α-AlF<sub>3</sub>, point defect Co<sub>Al</sub> by DD-RSH-CAM (remark: this charge state isn't settled) -> r<sub>min</sub>(Co–F), charge state q = +2 1.78 Å, Co displacement from the ideal lattice site, charge state +2 0.39 Å, r<sub>min</sub>(Co–F), charge state q = 0 1.85 Å, Co displacement from the ideal lattice site, charge state 0 0.00 Å, r<sub>min</sub>(Co–F), charge state q = -1 1.96 Å, Co displacement from the ideal lattice site, charge state -1 0.00 Å
wurtzite AlN (P63mc), interstitial Li, charge +1, no free-carrier scattering, 1e20 defects/cm³, averaged over directions by PBEsol (partly with r²SCAN force constants) + T-matrix and Boltzmann transport (remark: the same calculation in r2SCAN missed its lab check on dopants that give free carriers; the defect's scattering is probably a little low) -> k<sub>L</sub> (T = 200 K) 379 W/(m·K), k<sub>L</sub> (T = 400 K) 154 W/(m·K), k<sub>L</sub> (T = 600 K) 99.5 W/(m·K)
gas-phase reaction HfCl3(SMe) → HfCl3 + SMe by a collision-limit estimate on ωB97M-V//PBE0-D3(BJ) (remark: not checked against measurements) -> upper limit of log10 k∞ (k∞ in s⁻¹) at 200 °C -22.4, upper limit of log10 k∞ (k∞ in s⁻¹) at 300 °C -15.3, upper limit of log10 k∞ (k∞ in s⁻¹) at 400 °C -10.4
an N dangling bond (backed by three Ga) near the interface of Al2SiO5 on GaN(0001), 1.0 Å into the GaN from interface 2, the N face, (000-1), of GaN against Al2SiO5, total charge 0, reaction: N• + H2 → N-H + H by HISS (remark: one path at one site in one model; not checked against measurements) -> relative energy of the initial state (zero: separated neutral dangling bond and H<sub>2</sub> gas molecule) 0.14 eV, transition-state energy relative to the isolated neutral dangling bond and gas-phase H<sub>2</sub> 0.48 eV, FS energy referenced to the separated reactants, neutral dangling bond and gas-phase H<sub>2</sub> -0.28 eV, reaction energy from isolated reactants to isolated products -0.35 eV